Within MACE-MPA-0 (machine-learned potential), ScPtNiGa [P63mc] is found to have a lowest optical phonon at the zone centre (negative if imaginary) of 63.52 cm⁻¹.